DFT results

crystal; space group; system; theory; remark; result; experimental value
orthorhombic ordered ZnS₀.₂₅Se₀.₅Te₀.₂₅; Pmm2, No. 25; -; Stillinger-Weber (force field); -; lowest optical-branch frequency at the BZ center (negative for an imaginary mode) 80.50 cm⁻¹; -
tetragonal CrMnNi₆; P4/mmm, No. 123; -; PET-OMat-S (machine-learned potential); -; lowest optical-branch frequency at the BZ center (negative for an imaginary mode) 155.1 cm⁻¹; -
BaCa3Au6Cu2; R3m; -; MACE-MPA-0 (machine-learned potential); -; lowest optical-branch frequency at the BZ center (negative for an imaginary mode) 19.63 cm⁻¹; -
monoclinic TiWO₅; C2/c, No. 15; -; DFT-PBEsol; -; lowest optical-branch frequency at the BZ center (negative for an imaginary mode) -168.9 cm⁻¹; -
tetragonal CuTi₄Al₅; P4/mmm, No. 123; -; DFT-PBEsol; -; lowest optical-branch frequency at the BZ center (negative for an imaginary mode) 85.49 cm⁻¹; -
cubic BaZrO₃; Pm-3m, No. 221; (110)-plane biaxial strain: -3%, cell clamped out of plane; DFT-PBEsol; -; "lowest optical-branch frequency at the BZ center (negative for an imaginary mode) 76.85 cm⁻¹; direction-averaged optical dielectric constant 4.947; n_avg (long-wavelength limit, mean over directions) 2.224"; unstrained BaZrO3 (Pm-3m): electronic permittivity = 4
hexagonal AgCuIn; P-6m2, No. 187; -; PET-MAD-S 1.6 (machine-learned potential); -; lowest optical-branch frequency at the BZ center (negative for an imaginary mode) -46.64 cm⁻¹; -
C10H6Cl2N2S2; P-1; at 3 GPa; rVV10; -; lowest optical-branch frequency at the BZ center (negative for an imaginary mode) 72.39 cm⁻¹; -
monoclinic YAgSSe; P2₁, No. 4; -; MACE-MPA-0 (machine-learned potential); -; lowest optical-branch frequency at the BZ center (negative for an imaginary mode) 44.68 cm⁻¹; -
hexagonal ZrCo₅; P6/mmm, No. 191; -; DFT-PBEsol; -; lowest optical-branch frequency at the BZ center (negative for an imaginary mode) 91.59 cm⁻¹; -
tetragonal ordered Ba₃Mg₀.₅Hg₀.₅; I4/mmm, No. 139; -; vdW-DF-C09; -; lowest optical-branch frequency at the BZ center (negative for an imaginary mode) 33.82 cm⁻¹; -
tetragonal Ni₃Pt₄Cu; P4/mmm, No. 123; -; DFT (r2SCAN); doubtful; lowest optical-branch frequency at the BZ center (negative for an imaginary mode) 54.56 cm⁻¹; -
CaH4O2Br2; C2/m; -; DFT-PBEsol; -; "lowest optical-branch frequency at the BZ center (negative for an imaginary mode) 27.73 cm⁻¹; direction-averaged optical dielectric constant 2.549; n_avg (long-wavelength limit, mean over directions) 1.596"; -
orthorhombic ordered Sc₀.₆In₀.₄N; Immm, No. 71; +3% (100) biaxial strain; DFT (r2SCAN); -; lowest optical-branch frequency at the BZ center (negative for an imaginary mode) 102.5 cm⁻¹; -
tetragonal Be₄MgTe₅; I-4m2, No. 119; -; PET-OMat-S+D3(BJ) (machine-learned potential); -; lowest optical-branch frequency at the BZ center (negative for an imaginary mode) 46.69 cm⁻¹; -
cubic UAl₃; Pm-3m, No. 221; -; HSEsol; "not the ground state; doubtful"; lowest optical-branch frequency at the BZ center (negative for an imaginary mode) 173.4 cm⁻¹; -